DFT results

ordered CsAuZnTe1.5Se0.5 (Cm, No. 8) | r2SCAN+D4 | theoretical band gap 1.9 eV
ScNi4Sb (F-43m) | HSE06 | theoretical band gap 0.0 eV
ordered Sn0.6Ge0.4 (Imm2, No. 44), at 1 GPa | HSE06 | theoretical band gap 0.0 eV
ZnCuP2O7 (P1, No. 1) | HISS | theoretical band gap 4.9 eV
Cs3F2Br (P-3m1, No. 164), (10-10)-plane biaxial strain: -1.5% | PBEsol+D3 | theoretical band gap 4.4 eV
Ga2AlP3 (P3m1, No. 156), (0001)-plane biaxial strain: +1% | GLLB-SC | theoretical band gap 2.6 eV
Mg6Al2N (Fm-3m, No. 225), at the lattice parameters of Mg6In2N | r2SCAN+SOC | theoretical band gap 0.0 eV
ordered Mg0.2Zn0.8Se0.6Te0.4 (R3m, No. 160) | TASK | theoretical band gap 2.2 eV
CsTlO2 (R-3m), -1.5% biaxial strain in the (0001) plane | M05 | theoretical band gap 3.5 eV
ordered BCl1.5I1.5 (Pm, No. 6), at 3 GPa | r2SCAN+D3(BJ) | theoretical band gap 2.8 eV
ordered Sn2.5Ge0.5C2 (Cm, No. 8) | HSE06 | theoretical band gap 0.0 eV
CuCdAlS3 (Cm, No. 8) | DSH | theoretical band gap 2.6 eV